First-principles data

With DFT-LDA, we obtain for Te2PtS6 (C2/m, no. 12) (remark: doubtful: it includes the strain energy of another functional's geometry) a formation energy per atom of -0.19 eV/atom.
With PET-OMat-S (machine-learned potential), we obtain for Ba2GaSi5In2 (Amm2, no. 38) a formation energy per atom of -0.13 eV/atom.
Calculations on scandium tin carbide (Sc2SnC) (R-3m, no. 166) with SevenNet-0 (machine-learned potential) yield a formation energy per atom of -0.74 eV/atom.
With SevenNet-l3i5 (machine-learned potential), we obtain for intermetallic MgZrNi2 (Amm2, no. 38) a formation energy per atom of -0.32 eV/atom.
With LAK, we obtain for rubidium indium scandium sulfide (Rb2InScS4) (P-3m1, no. 164) a formation energy per atom of -1.61 eV/atom.
Calculations on magnesium zinc sulfide (MgZn2S3) (P-4m2, no. 115) with r2SCAN meta-GGA yield a formation energy per atom of -1.21 eV/atom.
With BLYP, we obtain for zirconium indium sulfide (Zr2InS) (R3m, no. 160) a formation energy per atom of -0.82 eV/atom.
With BLYP, we obtain for gallium vanadium oxide (GaVO4) (I-4, no. 82) a formation energy per atom of -2.28 eV/atom.
With r2SCAN meta-GGA, we obtain for lithium platinum oxide (Li2PtO3) (C2/m, no. 12) a formation energy per atom of -1.50 eV/atom.
With PET-OMAD-S (machine-learned potential), we obtain for lead cadmium tin sulfide (PbCdSnS3) (P3m1, no. 156) a formation energy per atom of -0.52 eV/atom.
With SevenNet-l3i5+D3(BJ) (machine-learned potential), we obtain for HfSrSi2O7 (Cmcm, no. 63) a formation energy per atom of -3.11 eV/atom.
Calculations on potassium rhodium telluride (KRhTe2) (R-3m, no. 166) with DFT-LDA (remark: doubtful: it includes the strain energy of another functional's geometry) yield a formation energy per atom of -0.58 eV/atom.
Calculations on titanium indium carbide (Ti3InC) (Cmmm, no. 65) with r2SCAN meta-GGA yield a formation energy per atom of -0.61 eV/atom.
Calculations on magnesium hafnium indium nitride (MgHf4InN2) (P-6m2, no. 187) with r2SCAN meta-GGA yield a formation energy per atom of -1.04 eV/atom.
Calculations on SnSi7C2Ge6 (Imm2, no. 44) with HSE06 hybrid DFT yield a formation energy per atom of 0.38 eV/atom.
Calculations on yttrium platinum gallium silicide (Y3PtGa3Si2) (P-62m, no. 189) with optB88-vdW yield a formation energy per atom of -0.81 eV/atom.
With PET-OMat-S (machine-learned potential), we obtain for Hg3ZnSeTe3 (R3m, no. 160) a formation energy per atom of -0.23 eV/atom.
With HSE06 hybrid DFT, we obtain for intermetallic Cu5In (P-6m2, no. 187) a formation energy per atom of 0.17 eV/atom.
With PET-OMAD-S (machine-learned potential), we obtain for barium strontium calcium arsenide (BaSrCaAs2) (Cmc2_1, no. 36) a formation energy per atom of -1.14 eV/atom.
Calculations on Al2Au2SeS3 (P1, no. 1) with HSE06 hybrid DFT yield a formation energy per atom of -0.74 eV/atom.
Calculations on CdTiO3 (R3c) with r2SCAN meta-GGA yield a formation energy per atom of -2.52 eV/atom. In experiments on CdTiO3 (phase not stated), the formation enthalpy is -1231 kJ/mol (298 K).
With rVV10, we obtain for intermetallic Cr2PtAu5 (I4/mmm, no. 139) (remark: doubtful: it includes the strain energy of another functional's geometry) a formation energy per atom of 0.09 eV/atom.
Calculations on Hg4SeTe3 (Amm2, no. 38) with PET-OMAD-S (machine-learned potential) yield a formation energy per atom of -0.14 eV/atom.
With PET-OMAD-S (machine-learned potential), we obtain for intermetallic Y2PdAg (P4/mmm, no. 123) a formation energy per atom of -0.61 eV/atom.